Computed values

near-interface H interstitial in the m-HfO2(001)/a-SiO2 stack, site in a-SiO2 at 4.4 Å from interface no. 2, bound to 1 O in the +1 state and to 1 Si in the -1 state | TASK (remark: one site in one model; shallow levels aren't counted; its depth differs with its charge) | lowest-formation-energy charge state at the VBM of monoclinic HfO2: 1 e | defect charge state favoured when the Fermi level sits at the conduction-band minimum of m-HfO2: -1 e